With PET-MAD-S 1.6 (machine-learned potential), we obtain for TaW6 (I4/mmm) a bulk modulus K of 219 GPa. Calculations on 10H-zinc monosulfide (-1.2% uniaxial strain parallel to [0001]) with r2SCAN yield a calculated min. direct gap of 2.573 eV. In experiments on unstrained ZnS (sphalerite, F-43m), the band gap is 3.6 eV. Calculations on Si2GeO6 (C2) with r2SCAN yield a calculated bandgap of 5.5 eV. With PBEsol, we obtain for Mg3NH3 (Pm-3m) a volume of 11 Å³/atom. Calculations on HfV2O6 (P-3m1) with PBE (remark: doubtful) yield a density of 7.133 g/cm³. Calculations on ZnCdGaSc3O8 (R3m) (on the lattice of ZnCdGaAl3O8) with PBEsol yield a me* of 0.38 m0. Calculations on YAl4N5 (R-3m) with PBE yield a volume of 10 Å³/atom. Calculations on zinc metal (Zn) (I-43d) with PBEsol yield a calculated bandgap of 0.0 eV. As measured, Zn (phase not stated) has a band gap of 0 eV (a metal, no gap). With HSE06@PBE, we obtain for Al7Te10 (R32) (+0.5% (10-10) biaxial strain) a calculated min. direct gap of 2.212 eV. Calculations on TaNb4N5 (C2/m) with PBEsol yield a volume of 11 Å³/atom. Calculations on MnFeGe (P63/mmc) (+0.5% (0001) biaxial strain) with PBEsol yield a volume of 12 Å³/atom. With PBE, we obtain for CsRbSn2Br6 (P4/mmm) a length of lattice vector a of 5.896 Å, a c lattice constant of 11.79 Å, a density of 3.788 g/cm³ and a nearest-neighbor distance averaged over all atoms of 3.184 Å. With PBEsol, we obtain for ZrHfO4 (P21/m) a calculated min. direct gap of 4.481 eV. With PBE, we obtain for Ba2FeTaO6 (Fm-3m) a calculated bandgap of 0.3 eV. Calculations on Zr6CuZn (Pm-3) with SevenNet-0 (machine-learned potential) yield a volume of 21 Å³/atom. Calculations on Ba2ZrTiO6 (Amm2) with PBEsol yield a length of lattice vector a of 8.087 Å, a unit cell dimension b of 5.850 Å, a c lattice constant of 5.886 Å, a density of 6.079 g/cm³, a nearest-neighbor distance averaged over all atoms of 2.126 Å and a shortest O–neighbor distance in the first coordination shell of 1.846 Å.